Simulation summary

With PBEsol, we obtain for Hf$_{4}$MnFe$_{3}$ [P4/mmm, no. 123] (pressurized to 2 GPa) a density of states within about 0.2 eV of the Fermi level of 0.611 states/eV per atom and a largest spin moment on one atom of 0.001 μB.
With HSE06, we obtain for IrSb [F$\bar{4}$3m, no. 216] a density of states within about 0.2 eV of the Fermi level of 0.496 states/eV per atom and a mean Fermi velocity of 8.725 10⁵ m/s.